Task: estimate the r2SCAN+rVV10 result for (001)-oriented polar orthorhombic Hf₀.₅Zr₀.₅O₂ (space group Pca2_1) between short-circuited (110)-oriented tungsten electrodes (8 cation planes thick, ordered alloy, bcc W strained to fit the film, abrupt single-domain model, polarization counted from cubic fluorite, with 1/2 N added for each outermost cation at its top interface, polarized toward the top interface, at the interface that the polarization points away from) (remark: not checked against measurements).
Answer: areal number density of film O to electrode W contacts 18.9 per nm², d_min(O_film–W_electrode) 2.06 Å, mean contact distance between the film's oxygen and the electrode's tungsten atoms 2.18 Å, areal number density of film Zr to electrode W contacts 13.9 per nm², d_min(Zr_film–W_electrode) 2.94 Å and mean contact distance between the film's zirconium and the electrode's tungsten atoms 3.42 Å